Calculated properties

[PET-OMat-S (machine-learned potential)] HfFeCo4 [F-43m]: formation energy = -0.2 eV per atom
[PBEsol] Cu2CdGeS2Te2 [Ama2]: formation energy = -0.2 eV per atom
[PET-MAD-S 1.6 (machine-learned potential)] Hf4InGa [Cmmm]: formation energy = -0.2 eV per atom
[SevenNet-0 (machine-learned potential)] RuCo6Ni [P4/mmm]: formation energy = 0.1 eV per atom
[BEEF-vdW] ErTi3N4 [P6_3/mmc] (remark: doubtful: it includes the strain energy of another functional's geometry): formation energy = -1.5 eV per atom
[PBEsol] YPt2Sn [P6_3/mmc]: formation energy = -1.0 eV per atom
[PBEsol] Ru4AuGa5 [P4/mmm]: formation energy = -0.3 eV per atom
[r2SCAN] Cr6RuPd [Pm-3]: formation energy = 0.4 eV per atom
[r2SCAN] Ni4Au3In3 [P2/m]: formation energy = -0.1 eV per atom
[r2SCAN] WOs2Ni [P4/mmm]: formation energy = 0.0 eV per atom
[PBEsol] LiAlZr2O6 [Pmm2]: formation energy = -2.9 eV per atom
[PBEsol] Ga6N3PAs2 [P3m1]: formation energy = -0.2 eV per atom
[OFR2] MnAl6Si2 [P-62m]: formation energy = 0.0 eV per atom
[RPA@PBEsol] Mn2FeSn [P4/mmm] (remark: doubtful: it includes the strain energy of another functional's geometry): formation energy = 0.0 eV per atom
[r2SCAN] Al8P7As [Fmm2]: formation energy = -0.7 eV per atom
[r2SCAN] Mo6W5Ru [Immm]: formation energy = 0.1 eV per atom
[LDA] C8H4F2O2 [C2/c] (remark: doubtful: it relaxed to a cell whose proportions differ from the given one's by over 8%): formation energy = -0.4 eV per atom
[PBEsol] CdIn2GeAs4 [I-42m]: formation energy = -0.1 eV per atom
[HSE06] MnGa2S2Se2 [P1]: formation energy = -0.9 eV per atom
[r2SCAN] MgCdCo2Te4 [I-4m2]: formation energy = -0.2 eV per atom
[HSE06+D3(BJ)] selenium disulfide [R-3m] (remark: doubtful: it includes the strain energy of another functional's geometry): formation energy = 0.3 eV per atom
[PET-OMAD-S (machine-learned potential)] MgSbTe2Cl [C2/m]: formation energy = -0.7 eV per atom
[r2SCAN] BaCaMg4P4 [Cmmm]: formation energy = -1.0 eV per atom
[rev-vdW-DF2] CaBi2S4 [R-3m]: formation energy = -1.0 eV per atom
[MS2] Au3Cu2 [P-3m1] (remark: doubtful: it includes the strain energy of another functional's geometry): formation energy = 0.1 eV per atom
[r2SCAN] Ti3Pt [Cmcm]: formation energy = -0.5 eV per atom
[r2SCAN] Ti2MoPd [P4/mmm]: formation energy = -0.4 eV per atom
[RPA@r2SCAN] CaRh3Ge2 [P6/mmm]: formation energy = -0.7 eV per atom
[PBEsol] CoNiAgAl3 [I4/mmm], ordered I4/mmm structure with 100% unlike-atom pairs: formation energy = -0.4 eV per atom
[PBEsol] Hf3ZrP4 [P3m1]: formation energy = -1.4 eV per atom
[HSE06] SnTiSSe3 [Pm] (remark: doubtful: it includes the strain energy of another functional's geometry): formation energy = -0.8 eV per atom
[PBEsol] Sb3AlN2As2 [P3m1]: formation energy = 0.0 eV per atom